When Si-site As in SSiTh in I4/mmm, No. 139 (1 in 10) is calculated with MACE-MPA-0 (machine-learned potential), the ΔE_sub is -0.71 eV. When Zr-site vanadium in N₂TaZr in P6̄m2, No. 187 (1 in 9) is calculated with DFT (PBE) (remark: doubtful: it includes the strain energy of another functional's geometry), the ΔE_sub is 1.32 eV. When Na-site Ag in ordered Na₀.₂₅Li₁.₇₅O in P4̄3m, No. 215 (1 in 4) is calculated with DFT (PBE), the ΔE_sub is 2.25 eV. When Ti-site Mo in H₄NbTi in R3̄m, No. 166 (1 in 4) is calculated with DFT (PBEsol), the ΔE_sub is 1.55 eV.